* Na2MnNiO4 (space group No. 119), -0.8% biaxial strain parallel to (100): PET-OMat-S (machine-learned potential) elastic strain energy 0.829 meV atom⁻¹, ⟨σ_∥⟩ (tension positive) -1.684 GPa
* 8H-zinc sulfide, +1% uniaxial strain parallel to [0001]: Stillinger-Weber (force field) elastic strain energy 0.387 meV atom⁻¹, axial stress under uniaxial loading (tensile positive) 0.630 GPa
* Hf2Ti3N5 (space group No. 166), +1% biaxial strain parallel to (0001): PET-OMat-S (machine-learned potential) elastic strain energy 3.037 meV atom⁻¹, ⟨σ_∥⟩ (tension positive) 4.599 GPa
* Mo3InSe3 (space group No. 176), -1.5% uniaxial strain parallel to [11-20]: DFT-LDA elastic strain energy 0.605 meV atom⁻¹, axial stress under uniaxial loading (tensile positive) -0.629 GPa
* CsSnCl2Br (space group P4/mmm), +3% biaxial strain in the (001) plane, other dimensions held: SCAN (remark: doubtful) elastic strain energy 11.81 meV atom⁻¹
* trigonal selenium (space group No. 154), -1.6% biaxial strain parallel to (10-10): PET-OMat-S+D3(BJ) (machine-learned potential) elastic strain energy 1.683 meV atom⁻¹, ⟨σ_∥⟩ (tension positive) -0.693 GPa
* WMo2S6 (space group No. 8), +1.5% [010] uniaxial strain, lateral dimensions fixed: GFN1-xTB (tight binding) (remark: doubtful: it relaxed to a cell whose proportions differ from the given one's by over 8%) elastic strain energy 2.039 meV atom⁻¹, axial stress under uniaxial loading (tensile positive) 2.447 GPa
* Au5Sn (space group R32), -0.8% biaxial strain in the (10-10) plane: r2SCAN meta-GGA (remark: doubtful) elastic strain energy 0.729 meV atom⁻¹
* Pb2HfTiO6 (space group No. 25), -1% biaxial strain parallel to (001): PET-MAD-S 1.6 (machine-learned potential) elastic strain energy 1.891 meV atom⁻¹, ⟨σ_∥⟩ (tension positive) -2.106 GPa
* tin monoxide, 2D sheet, ε_xx = +4.8%, other strain components zero, x ∥ shortest lattice vector: PET-OMAD-S (machine-learned potential) elastic strain energy 9.570 meV atom⁻¹, uniaxial membrane stress (negative in compression) 1.723 N/m
* Ag7Cd (space group No. 65), +1% biaxial strain parallel to (010): PET-OMat-S (machine-learned potential) elastic strain energy 0.606 meV atom⁻¹, ⟨σ_∥⟩ (tension positive) 0.535 GPa
* ScGa3O6 (space group No. 8), +2% biaxial strain parallel to (001): GFN1-xTB (tight binding) elastic strain energy 6.091 meV atom⁻¹, ⟨σ_∥⟩ (tension positive) 4.614 GPa
* Bi5AsSe3Te3 (space group No. 156), +2% biaxial strain parallel to (0001): PBE+D3(BJ) elastic strain energy 5.137 meV atom⁻¹, ⟨σ_∥⟩ (tension positive) 1.420 GPa
* MoReSe4, 2D sheet, uniaxial ε = +2.25% along the shortest lattice translation: PET-MAD-S 1.6 (machine-learned potential) elastic strain energy 2.047 meV atom⁻¹, uniaxial membrane stress (negative in compression) 0.859 N/m
* Re3B (space group No. 63), -2.4% uniaxial strain parallel to [100]: GGA-PBE (remark: doubtful) elastic strain energy 10.23 meV atom⁻¹
* KYS2 (space group No. 166), +3% uniaxial strain parallel to [1-100]: GGA-PBE elastic strain energy 5.418 meV atom⁻¹, axial stress under uniaxial loading (tensile positive) 2.260 GPa
* yellow indium(III) iodide, +1.5% biaxial strain parallel to (001): rev-vdW-DF2 elastic strain energy 0.684 meV atom⁻¹, ⟨σ_∥⟩ (tension positive) 0.168 GPa
* Al2PSb (space group P3m1), -3% uniaxial strain along [11-20]: PBE+D4 elastic strain energy 7.268 meV atom⁻¹, axial stress under uniaxial loading (tensile positive) -3.237 GPa
* TiSi2O6 (space group C222), +1% uniaxial strain along [100]: rigid-ion Morse (force field) elastic strain energy 0.540 meV atom⁻¹, axial stress under uniaxial loading (tensile positive) 1.118 GPa
* barium metaplumbate (space group No. 74), +0.8% biaxial strain parallel to (001): GGA-PBEsol elastic strain energy 1.120 meV atom⁻¹, ⟨σ_∥⟩ (tension positive) 1.380 GPa
* galena (PbS) (space group Fm-3m), +2.4% uniaxial strain along [001], other dimensions held: revPBE elastic strain energy 5.508 meV atom⁻¹, axial stress under uniaxial loading (tensile positive) 2.435 GPa
* InGaSe3, 2D sheet, uniaxial strain ε_yy = +2%, y in-plane and ⊥ shortest lattice vector: GGA-PBE elastic strain energy 2.131 meV atom⁻¹, uniaxial membrane stress (negative in compression) 1.291 N/m
* CdSnSiGeO7 (space group No. 1), -1.2% uniaxial strain parallel to [010]: PET-OMAD-S (machine-learned potential) elastic strain energy 0.654 meV atom⁻¹, axial stress under uniaxial loading (tensile positive) -1.397 GPa
* HZO (space group No. 115), under biaxial strain of +1.5% in the (001) plane, other dimensions fixed: DFT-LDA elastic strain energy 9.084 meV atom⁻¹, ⟨σ_∥⟩ (tension positive) 9.316 GPa